Formula, Symmetry, Case, Method, Remark, Result
"germanium (100) surface, initially bare with p(2×2) buckled dimers, with 6.3 × 10¹⁴ S atoms/cm² adsorbed", -, "reaction 1/2 S2(g) → S(surface), surface area of 1.28 nm² per cell", r2SCAN+rVV10, "this method missed its lab check on metals; a rebuilt layer, which a real surface needn't reach", mean reaction energy (from zero up to this coverage) -1.85 eV; mean reaction energy (from 3.1 per nm² up to this coverage) -1.92 eV
wurtzite GaN, P63mc, "Ca on Ga's site next to S on N's site, in its lowest form at each charge", HSE06, not checked against measurements, "lowest principal value of the elastic dipole (positive if it expands the crystal) (charge +1, Fermi level at the valence band top) 21.1 eV; middle principal value of the elastic dipole (positive if it expands the crystal) (charge +1, Fermi level at the valence band top) 31.8 eV; highest principal value of the elastic dipole (positive if it expands the crystal) (charge +1, Fermi level at the valence band top) 32.2 eV"